Simulation summary

At the HSE06 level, a Hf atom (bonded to 6 O at 2.00 to 2.23 Å; 0.1 Å into the amorphous HfO2 from the interface) in a stack of amorphous HfO2 on an amorphous In3GaZn2O8 substrate (remark: one small model of the interface) shows an intrinsic-atomic-orbital (IAO) charge of Hf (ground state) of 1.52 e.